compound; symmetry; system; functional; density of states within about 0.4 eV of the Fermi level [states/eV per atom]; spin polarisation near the Fermi level [%]; net spin moment of the cell [μB]; largest spin moment on one atom [μB]
Y2CoAg; P4/mmm; substitutional nickel impurity at the cobalt site (NiCo), on 1 of 8 sublattice sites; r2SCAN; 0.606; 7.59; 5.893; 1.414